First-principles data

hybrid DFT (HSE06) predicts that the (10-10) surface of Zr2MoB6 in P6/mmm (18.6 Å film) has a theoretical E_gap of 0.0 eV.